DFT results

Within GGA-PBEsol, orthorhombic BiSc$_8$SbTe$_6$ (Fmm2) is found to have a formation energy from the elements of -1.2 eV atom⁻¹.
tetragonal Cd$_3$Mg$_2$Se$_2$Te$_3$ (I$\bar{4}$m2) was studied in optPBE-vdW (remark: doubtful: it includes the strain energy of another functional's geometry), where its formation energy from the elements equals -0.7 eV atom⁻¹.
Within r²SCAN+rVV10, orthorhombic Ge$_2$SeTe (Pmc2$_1$) is found to have a formation energy from the elements of -0.1 eV atom⁻¹.
Within GGA-PBEsol, cubic Ru$_6$Ti$_2$B (Fm$\bar{3}$m) is found to have a formation energy from the elements of -0.3 eV atom⁻¹.
Within PET-OMat-S (machine-learned potential), cubic NiTa$_3$ (Pm$\bar{3}$n) is found to have a formation energy from the elements of -0.1 eV atom⁻¹.
Within HSE, K2Li4SbAs (Pmm2) is found to have a formation energy from the elements of -0.7 eV atom⁻¹.
monoclinic Pb$_3$SnMgSe$_5$ (Cm) was studied in r²SCAN+rVV10 (remark: doubtful: it includes the strain energy of another functional's geometry), where its formation energy from the elements equals -0.8 eV atom⁻¹.
Within SevenNet-l3i5 (machine-learned potential), monoclinic hafnium pentatelluride (Cm) (remark: doubtful: it includes the strain energy of another functional's geometry) is found to have a formation energy from the elements of -0.4 eV atom⁻¹.
orthorhombic Au$_3$AgK$_4$C$_8$ (Fmmm) was studied in r²SCAN+D3(BJ) (remark: doubtful: it includes the strain energy of another functional's geometry), where its formation energy from the elements equals 0.2 eV atom⁻¹.
Within SevenNet-0 (machine-learned potential), tetragonal AlIr$_2$NbCa (I$\bar{4}$m2) is found to have a formation energy from the elements of -0.6 eV atom⁻¹.
tetragonal YMg$_3$Ca$_2$ (P4/mmm) was studied in PET-OMat-S (machine-learned potential), where its formation energy from the elements equals -0.1 eV atom⁻¹.
Within LDA, monoclinic Al3GaTeSeS2 (Pm) is found to have a formation energy from the elements of -0.6 eV atom⁻¹.
monoclinic SnHf$_2$Ca$_3$N$_6$ (C2/m) was studied in SevenNet-0 (machine-learned potential), where its formation energy from the elements equals -1.2 eV atom⁻¹.
trigonal MgSr$_2$S$_3$ (P$\bar{3}$m1) was studied in r²SCAN+D3(BJ), where its formation energy from the elements equals -2.2 eV atom⁻¹.
Within SevenNet-0 (machine-learned potential), rhombohedral InSbGeTe$_4$ (R3m) (remark: doubtful: it includes the strain energy of another functional's geometry) is found to have a formation energy from the elements of -0.2 eV atom⁻¹.
Within SevenNet-0 (machine-learned potential), Zr4Co3NiGe4 (I-42m) is found to have a formation energy from the elements of -0.7 eV atom⁻¹.
Pt5Au4 (I4/mmm) was studied in LDA (remark: doubtful: it includes the strain energy of another functional's geometry), where its formation energy from the elements equals 0.1 eV atom⁻¹.
tetragonal Ta$_2$ZrHfSi$_2$ (I4mm) was studied in rev-vdW-DF2 (remark: doubtful: it includes the strain energy of another functional's geometry), where its formation energy from the elements equals -0.7 eV atom⁻¹.
Within LDA, orthorhombic RhYMg (Pnma) (remark: doubtful: it includes the strain energy of another functional's geometry) is found to have a formation energy from the elements of -0.6 eV atom⁻¹.
Within LDA, tetragonal Pb$_2$SSe (I4$_1$/amd) (remark: doubtful: it includes the strain energy of another functional's geometry) is found to have a formation energy from the elements of -0.5 eV atom⁻¹.
monoclinic ZnMgSi$_2$O$_6$ (C2/c) was studied in r²SCAN-L (remark: doubtful: it includes the strain energy of another functional's geometry), where its formation energy from the elements equals -2.7 eV atom⁻¹.
Within SCAN+rVV10, tetragonal Cs$_2$PoCl$_2$Br$_4$ (I4/mmm) (remark: doubtful: it includes the strain energy of another functional's geometry) is found to have a formation energy from the elements of -1.5 eV atom⁻¹.
orthorhombic NiCo$_3$Ti$_2$Si$_4$ (C222) was studied in r²SCAN, where its formation energy from the elements equals -0.6 eV atom⁻¹.
Within SOGGA, hexagonal Cu$_3$YMg$_3$ (P6$_3$/m) (remark: doubtful: it includes the strain energy of another functional's geometry) is found to have a formation energy from the elements of -0.1 eV atom⁻¹.
monoclinic Si$_5$Ge$_4$Sn (C2) was studied in HSE (remark: doubtful: it includes the strain energy of another functional's geometry), where its formation energy from the elements equals 0.0 eV atom⁻¹.
Within HSE, monoclinic Zn$_2$Cd$_3$MgTe$_6$ (Cm) is found to have a formation energy from the elements of -0.7 eV atom⁻¹.
orthorhombic Ta$_2$SrBa$_5$N$_6$ (Amm2) was studied in r²SCAN, where its formation energy from the elements equals -1.0 eV atom⁻¹.
A 2D form of orthorhombic WSeTe (Pmmn) (1-layer) was studied in r²SCAN+rVV10, where its formation energy from the elements equals -0.3 eV atom⁻¹.
Sc2RhGa3 (P63/mmc) was studied in GGA-PBEsol, where its formation energy from the elements equals -0.8 eV atom⁻¹.
tetragonal Au$_2$Ni$_4$Mn$_2$N (I4/mmm) was studied in OFR2 (remark: not the ground state; doubtful: it includes the strain energy of another functional's geometry), where its formation energy from the elements equals -0.1 eV atom⁻¹.
Within LDA, orthorhombic Ba$_2$Li$_4$AsP$_3$ (Amm2) is found to have a formation energy from the elements of -0.9 eV atom⁻¹.
Within r²SCAN+rVV10, monoclinic SnGe$_4$Si (Cm) (remark: doubtful: it includes the strain energy of another functional's geometry) is found to have a formation energy from the elements of 0.0 eV atom⁻¹.